First-principles data

Formula & System & Functional & Remark & Energy of the final state relative to the neutral dangling bond alone and H2 in the gas [eV] \\
\hline
C3≡Si• dangling bond near the SiO2/4H-SiC(1-100) interface & 0.2 Å into the 4H-SiC from interface 1, total charge 0, reaction: Si• + H2 → Si-H + H & RPBE & one path at one site in one model; the end was held apart, and is no minimum; the same calculation in HSE06 missed its lab check & 1.32 \\
•Si≡Si3 defect near the SiO2/Si(001) interface in model 3 & 0.8 Å into the Si from interface 2, total charge 0, reaction: Si• + H2 → Si-H + H & DFT-HSE06 & one path at one site in one model; the end is hardly a minimum; this method missed its lab check & 1.37 \\